formula  symmetry  theory  result  measured
NpCuBaS$_{4}$  P2$_{1}$/m  r2SCAN meta-GGA  electronic density of states N(E$_{F}$) with SO coupling 0.28 per eV per atom  -
Al$_{2}$Nb$_{2}$Hf  P4/mbm  r2SCAN meta-GGA  electronic density of states N(E$_{F}$) with SO coupling 0.56 per eV per atom; cohesive energy including spin-orbit coupling 5.56 eV/atom  -
Sn$_{3}$AlAg$_{4}$Sr$_{2}$  P$\bar{4}$m2  r2SCAN meta-GGA  electronic density of states N(E$_{F}$) with SO coupling 0.41 per eV per atom  -
GaCuRhHf  F$\bar{4}$3m  r2SCAN meta-GGA  electronic density of states N(E$_{F}$) with SO coupling 0.54 per eV per atom  -
Ce3Pb5Sn2  Cmmm  r2SCAN meta-GGA  electronic density of states N(E$_{F}$) with SO coupling 0.52 per eV per atom  -
CuPt$_{3}$Ca$_{2}$As$_{4}$  P$\bar{4}$m2  r2SCAN meta-GGA  electronic density of states N(E$_{F}$) with SO coupling 0.26 per eV per atom  -
Au$_{4}$Pd$_{2}$Sr  I4/mmm  r2SCAN meta-GGA  electronic density of states N(E$_{F}$) with SO coupling 0.33 per eV per atom  -
Fe$_{3}$Ta$_{2}$Sc  P4/mmm  r2SCAN meta-GGA  electronic density of states N(E$_{F}$) with SO coupling 0.50 per eV per atom; cohesive energy including spin-orbit coupling 5.53 eV/atom  -
FePd6Pt  P4/mmm  r2SCAN meta-GGA  electronic density of states N(E$_{F}$) with SO coupling 1.03 per eV per atom  -
Sn$_{3}$IrLa$_{4}$  Pmm2  r2SCAN meta-GGA  electronic density of states N(E$_{F}$) with SO coupling 0.82 per eV per atom  -
SnCoSc  Cmcm  r2SCAN meta-GGA  electronic density of states N(E$_{F}$) with SO coupling 0.58 per eV per atom  -
tantalum disulfide (TaS$_{2}$)  Fmm2  r2SCAN+rVV10  electronic density of states N(E$_{F}$) with SO coupling 0.57 per eV per atom; cohesive energy including spin-orbit coupling 5.87 eV/atom  TaS2 (phase not stated): cohesive energy 5.87 eV per atom
PdRhCoTa  Pmmm  r2SCAN meta-GGA  electronic density of states N(E$_{F}$) with SO coupling 0.36 per eV per atom  -
ZnAuCu$_{14}$  Amm2  r2SCAN meta-GGA  electronic density of states N(E$_{F}$) with SO coupling 0.29 per eV per atom  -
SnIrLaH$_{2}$  P6$_{3}$/mmc  r2SCAN meta-GGA  electronic density of states N(E$_{F}$) with SO coupling 0.61 per eV per atom  -
Ga$_{2}$AuZr$_{2}$  P4/mbm  r2SCAN meta-GGA  electronic density of states N(E$_{F}$) with SO coupling 0.29 per eV per atom  -